Compound & Space group & Functional & Result & measured \\
\hline
Bi2Mg2La & No. 164 & r2SCAN & mass per unit volume 6.50 g/cm3; energy relative to competing phases 51 meV per atom; energy of cohesion 3.03 eV per atom; DOS at the Fermi level 0.52 per eV per atom & - \\
Ga2AgTb & No. 62 & r2SCAN & mass per unit volume 8.82 g/cm3; energy relative to competing phases 16 meV per atom; DOS at the Fermi level 0.09 per eV per atom & - \\
tin telluride (SnTe) & No. 63 & r2SCAN+rVV10 & mass per unit volume 6.46 g/cm3; energy relative to competing phases 26 meV per atom; energy of cohesion 3.24 eV per atom & SnTe (Fm-3m): density = 6.478 g/cm³, cohesive energy = 568 kJ/mol (heats of formation) \\
Ta2La3N6 & No. 139 & r2SCAN & mass per unit volume 8.57 g/cm3; energy relative to competing phases -150 meV per atom; energy of cohesion 6.77 eV per atom; DOS at the Fermi level 0.16 per eV per atom & - \\
beta-DyAl3 & R-3m & r2SCAN & mass per unit volume 5.31 g/cm3; energy relative to competing phases 8 meV per atom; DOS at the Fermi level 0.27 per eV per atom & DyAl3 (phase not stated): density = 5.267 g/cm³ (X-ray density) \\
Fe15O16 & No. 2 & r2SCAN+U & mass per unit volume 5.60 g/cm3; energy relative to competing phases 31 meV per atom & - \\
copper pyroarsenate (Cu2As2O7) & No. 15 & r2SCAN & mass per unit volume 4.67 g/cm3; energy relative to competing phases 2 meV per atom; energy of cohesion 4.15 eV per atom & Cu2As2O7 (monoclinic): density = 4.67 g/cm³ \\
Nb4SrO6 & No. 123 & r2SCAN & mass per unit volume 6.52 g/cm3; energy relative to competing phases 12 meV per atom; energy of cohesion 6.69 eV per atom; DOS at the Fermi level 0.21 per eV per atom & - \\
AlGa2Fe6 & No. 12 & r2SCAN & mass per unit volume 7.39 g/cm3; energy relative to competing phases 35 meV per atom; energy of cohesion 4.26 eV per atom; DOS at the Fermi level 0.32 per eV per atom & - \\
TaEuSr2O6 & No. 148 & r2SCAN & mass per unit volume 6.91 g/cm3; energy relative to competing phases 11 meV per atom; energy of cohesion 6.33 eV per atom & - \\
Ti3Co4Cu & R-3m & PBEsol & mass per unit volume 7.68 g/cm3; energy relative to competing phases -10 meV per atom; DOS at the Fermi level 0.77 per eV per atom & - \\
MnYSi & No. 129 & r2SCAN & mass per unit volume 4.93 g/cm3; energy relative to competing phases -22 meV per atom; energy of cohesion 4.68 eV per atom; DOS at the Fermi level 0.38 per eV per atom & - \\